* Br/Si(100) at a coverage of 13.5 nm⁻² (substrate initially bare with p(2×2) buckled dimers), recoil ejection of SiBr3 from the surface, outward momentum normal to the surface imparted to the entire SiBr3 moiety, attached via 1 Si–Si bond with its Si lying 2.04 Å beneath the topmost atom, 1.18 nm² simulation cell, 0 K: r²SCAN molecular dynamics (remark: not checked against measurements) outward kinetic energy left to the Si2Br5 once it has escaped (estimated after a recoil of 2.562 eV) 0.11 eV, outward kinetic energy left to the Si2Br5 once it has escaped (estimated after a recoil of 3.308 eV) 0.73 eV, outward kinetic energy left to the Si2Br5 once it has escaped (estimated after a recoil of 3.74 eV) 0.69 eV